DFT results

1. hydroxylated (001) surface of monoclinic HfO$_{2}$, bearing 7.6 bridging OH groups per square nanometre, reaction O-Hf(NEtMe)3* + H2O → O-Hf(NEtMe)2(OH)* + HNEtMe (co-reactant's ligand exchange; following O-H* + Hf(NEtMe)4 → O-Hf(NEtMe)3* + HNEtMe; the grafted Hf is bonded to two O and one OH of the surface), 1.06 nm² slab cell: transition-state theory on r2SCAN+rVV10 (remark: this method missed its lab check on barriers; a higher saddle may lie on the way; the barrier may be largely the molecule's release from another site) common logarithm of the barrier-crossing frequency per free site, in s⁻¹, from the gas at 1 Torr and 200 °C 2.9, common logarithm of the barrier-crossing frequency per free site, in s⁻¹, from the gas at 1 Torr and 300 °C 2.7, common logarithm of the barrier-crossing frequency per free site, in s⁻¹, from the gas at 1 Torr and 400 °C 2.6, log10 k (s⁻¹) for barrier crossing from the adsorbed state, 100 °C 1.7, log10 k (s⁻¹) for barrier crossing from the adsorbed state, 200 °C 4.0, log10 k (s⁻¹) for barrier crossing from the adsorbed state, 300 °C 5.5
2. CH$_{3}$CH$_{2}$CH$_{2}$CH$_{2}$_ads → CH$_{3}$CH$_{2}$CH$_{2}$CH_ads + H_ads on silicon-terminated CoSi$_{2}$(111): optB88-vdW//rev-vdW-DF2 (remark: the same calculation in rev-vdW-DF2 missed its lab check) activation energy from the adsorbed reactant 0.69 eV
3. Si(111) covered by 1 ML H (one per top Si atom), etch step (*Si)GeF3 + F(g) → *Si• + GeF4(g) (F• breaking the last Ge-Si back bond, from the Ge side), lateral cell area of 1.15 nm²: HSE06-D3(BJ)//r2SCAN+rVV10 with a ωB97M-V cluster correction (remark: not checked against measurements) energy change of reaction, separated reactants to products after desorption -2.02 eV
4. cyclo[C(CH2CH3)(SiCl2)CHCHCHCH] adsorbed on Si-terminated IrSi(011) (axes b < a < c): r2SCAN+rVV10//rev-vdW-DF2 (remark: the same calculation in rev-vdW-DF2 missed its lab check) E$_{f}$ (vs. CH$_{4}$(g), SiH$_{4}$(g), HCl(g), H$_{2}$(g)) 2.80 eV
5. amorphous In-Ga-Zn-O (In:Ga:Zn = 3:2:1), In atom (neighbours O at 2.08, 2.10, 2.17, 2.17 and 2.18 Å; nearest metal In at 3.10 Å; 4.93 Å from the defect) at an O vacancy (charge +1; the missing O was bonded to 3 In and 1 Ga; nearest metals Ga at 1.8 Å, In at 2.3 Å, In at 2.6 Å, In at 2.7 Å and In at 3.7 Å): LAK on r2SCAN geometries (remark: not checked against measurements; a learned potential made the glass; the isotropic part lacks core polarization; this form is never the stable one in HSE06) Fermi contact term for ¹¹⁵In 78.4 MHz, principal value of A(¹¹⁵In) with the smallest magnitude 77.0 MHz, ¹¹⁵In A-tensor principal value (middle by absolute value) 77.1 MHz, ¹¹⁵In A-tensor principal value (largest by absolute value) 81.1 MHz
6. clean NiAl(110), N atom (in N2; bonded to N) of reacted N2O (split into N2 (on Ni) and O (on Al and Ni)), coverage = 1.08/nm2: r2SCAN ΔSCF on r2SCAN+rVV10 geometries (remark: its lab check passed, but had no case like this; other products may be lower) N 1s BE (vs. E$_{F}$, one-point calibration to experiment) 399.30 eV
7. one K atom on a substrate-free 1H-MoTe$_{2}$ single layer with an isolated Te vacancy in the upper atomic plane of Te, adsorption geometry, approach from the underside: r2SCAN+rVV10 (remark: this method missed its lab check) z − z$_{mid}$, with z$_{mid}$ the mid-plane of the sheet -4.49 Å
8. one Cr atom on free-standing monolayer 1H-WS2 with two neighbouring empty S columns: RPBE on r2SCAN+rVV10 geometries (remark: not checked against measurements; a lower path may be missing; assumes that the spin changes freely) permeation barrier across the sheet, referenced to the landing site 2.19 eV
9. H2 adsorbed on Ru(0001) precovered with 1.3 cymene per nm², 1.59 nm² cell, cymene: p-cymene: optB88-vdW//rev-vdW-DF2 (remark: the same calculation in rev-vdW-DF2 missed its lab check on clean surfaces; an adsorbed state may be short-lived) binding energy to the surface (negative if bound) -0.35 eV
10. Re on Ta's site in amorphous Ta36Si14N50, mean over sites: DFT (r2SCAN) (remark: not checked against measurements; a learned potential made the glass; only 1 site gave a value; sites were chosen for an easy hop of the host's atom) E$_{b}$(solute–V_Ta), neighbouring pair, positive for attraction -1.21 eV
11. Ir (Fm$\bar{3}$m, No. 225), Cl–vacancy complex, relative to the vacancy-free host, Cl adjacent to 9 Ir, HCl as Cl source and H$_{2}$ as by-product: DFT (r2SCAN) (remark: not checked against measurements) E$_{sol}$ (no ZPE) 5.37 eV, solution energy E$_{sol}$ including zero-point energy 5.36 eV
12. gaseous SnMe3(NH2)⁻, doublet, anion of: amidotrimethyltin: ωB97X-D3(BJ) (remark: the ion is at best metastable) highest methyl ligand spin population (Hirshfeld) 0.21, Hirshfeld spin on NH2 0.26